amorphous SiO2 with 4.1 F per nm², etch step (*O)SiF3 + CF3(g) → *OCF3 + SiF3(g) (CF3• breaking the last Si-O back bond, from the O side; once the site has reacted with 1 HF), at a site where one Si atom starts bonded to F at 1.56, F at 1.56, F at 1.57, O at 1.60 Å, 1.45 nm² cell by ωB97M-V//r²SCAN+rVV10 with a CCSD(T) cluster correction (remark: not checked against measurements; one patch of a glass that a learned potential made; one site of one small amorphous model; the surface is metastable, as it has a lower form) => initial-state adsorption energy E_ads (negative values indicate binding) -0.17 eV, ΔE_r from isolated reactants to desorbed products 1.53 eV, E(adsorbed products) − E(separated reactants) 1.79 eV